Simulation summary

SevenNet-l3i5 (machine-learned potential) gives the neutral point defect $\mathrm{Ca_{Ga}}$ (4-fold site) in Ga$_2$ZnAuCa in Imm2 (25 atoms per supercell, pure elements as reference) an E$_f$ of 0.40 eV.
PBEsol gives Mn$_2$YbGe$_2$(100) surface in I4/mmm (d$_{slab}$ = 3.9 Å) a largest local magnetic moment (spin contribution) of 2.801 μ_B.
PBEsol gives Ni$_8$ScP$_2$(001) surface in C2/m (d$_{slab}$ = 13.4 Å) a density of states N(E) averaged over approximately E$_F$ ± 0.2 eV of 0.684 states/eV per atom.
SCAN+rVV10 predicts that Sc5PtNi4 in P4/mmm has a density of states N(E) averaged over approximately E$_F$ ± 0.4 eV of 0.616 states/eV per atom.
PBEsol+DMFT predicts that the point defect $\mathrm{In_{Ca}}$ in infinite-layer CuCaO$_2$ (1 of 8 replaced) has a highest long-lived on-site d-electron moment in the paramagnetic (PM) phase of 0.145 μ_B and a highest instantaneous on-site magnetic moment of the d electrons of 0.728 μ_B.
WC predicts that Ca$_2$PF(010) surface in Pmmn (d$_{slab}$ = 8.5 Å) (remark: doubtful: it includes the strain energy of another functional's geometry) has a γ$_{surf}$ of 0.74 J/m².
HSE06 predicts that the (11-20) surface of Mg2LaZn2Sn2 in R-3m (4.7 Å film) has an electron work function of 3.68 eV.
HSEsol gives PtSbSe(010) surface in Pmn2$_1$ (d$_{slab}$ = 15.5 Å) a density of states N(E) averaged over approximately E$_F$ ± 0.2 eV of 0.377 states/eV per atom.
HSE06+D3(BJ) predicts that a neutral Cu interstitial in Hf2TiTe6 in R-3 (36-atom cell, from the pure elements) (remark: doubtful: it includes the strain energy of another functional's geometry) has an E$_f$ of 0.29 eV.
HSE06 predicts that the (010) surface of GaAlS2Se in Cm (9.3 Å film) (remark: doubtful: the cells may differ in a second way, such as a distortion that only some of them made, so their differences needn't come from the stated change) has an ionisation energy of 6.83 eV.
r²SCAN+rVV10 gives the neutral point defect $\mathrm{Zn_{i}}$ in Cr$_2$ZnTe$_4$ in Fd$\bar{3}$m (supercell size: 28 atoms) a density of states N(E) averaged over approximately E$_F$ ± 0.4 eV of 0.247 states/eV per atom, a near-E$_F$ spin polarization of 90.97 %, a total spin moment per cell of 25.95 μ_B and a largest local magnetic moment (spin contribution) of 3.543 μ_B.
HSE06 gives ZnCdHg6S4Te2Se2 in Cm a theoretical band gap of 0.18 eV.
vdW-DF-cx gives the (100) surface of HfCoSi3 in Cmmm (5.7 Å film) (remark: doubtful: it includes the strain energy of another functional's geometry) a γ$_{surf}$ of 2.19 J/m².
LDA predicts that GaZn$_2$Sc$_3$(11$\bar{2}$0) surface in P$\bar{3}$m1 (d$_{slab}$ = 9.3 Å) has an electron work function of 4.04 eV.
BLYP gives Si substituting for As (site 1 of 4) in In5AlN2As4 in P3m1 (1 in 12) a density of states N(E) averaged over approximately E$_F$ ± 0.4 eV of 0.135 states/eV per atom.
SevenNet-0 (machine-learned potential) gives Pd substituting for Cu in IrRhCuSi in F-43m (1 in 8) a substitution energy E$_{sub}$ of 0.56 eV.
r²SCAN+rVV10 predicts that the neutral point defect $\mathrm{V_{N}}$ (site 2 of 2) in MoNCl$_3$ in P$\bar{1}$ (40 atoms per supercell, pure elements as reference) has an E$_f$ of 0.82 eV.
LDA predicts that the neutral point defect $\mathrm{H_{i}}$ in Mg$_5$Sr in P6/mmm (Mg-rich limit, 72-atom supercell) (remark: doubtful: it includes the strain energy of another functional's geometry) has an E$_f$ of -0.42 eV.
HSE06 gives Li2CuTaTe4 in P-42m (remark: doubtful) an electron effective mass of 0.87 m_e.
PBEsol predicts that a neutral C-on-Si antisite in V4AuSiC2 in P-6m2 (32-atom cell) has a density of states N(E) averaged over approximately E$_F$ ± 0.4 eV of 0.670 states/eV per atom.
r2SCAN gives the neutral point defect $\mathrm{V_{Al}}$ in AlSr$_3$O$_4$H in I4/mcm (supercell size: 36 atoms) a total spin moment per cell of 3 μ_B and a largest local magnetic moment (spin contribution) of 0.721 μ_B.
AM05 gives a thin (110)-oriented layer of MoNb$_4$ (approximately 10 Å thick, {310} in cubic notation, with tungsten replacing the outermost niobium) a density of states N(E) averaged over approximately E$_F$ ± 0.2 eV of 1.132 states/eV per atom.
HISS+SOC predicts that Bi$_3$GaAl$_2$Cs$_3$H$_3$ in R3 has a direction-averaged hole mass m$_h$ (harmonic mean) of 0.072 m_e.
r2SCAN gives Zr$_2$Te in C2/m a density of states N(E) averaged over approximately E$_F$ ± 0.4 eV of 0.735 states/eV per atom.